Simulation summary

Task: estimate the DFT-HSE06 result for the V_{O}-Al_{Zn} complex in InGaZnO4 (P2/m) (ordered alloy structure).
Answer: metastable E(+3/+2) - E_VBM 2.46 eV, metastable E_CBM - E(+3/+2) 0.52 eV, metastable E(+2/+1) - E_VBM 2.16 eV and metastable E_CBM - E(+2/+1) 0.82 eV

Task: estimate the DFT-HSE06 result for a (20-1) slab of Cu2Al2Se3S (C2) (top layer Cu, then S, from the bulk band edges).
Answer: ionization potential (IP) 5.92 eV

Q: What does DFT-r2SCAN give for a (110) slab of Ta4MoC4 (I4/m) (top layer half a layer of Mo, then TaC)?
A: The surface energy γ is 3.01 J/m².

Task: estimate the r²SCAN with HSE06 band edges result for Li_{Zn} in BaZn3V2O8(OH)2 (R-3m) (at the chemical potential limit most favorable to the defect) (remark: further charges may be stable; By its imaginary polar vibration the perfect crystal would distort at 0 K, and these numbers are for the undistorted form).
Answer: formation energy with the Fermi level at midgap 0.07 eV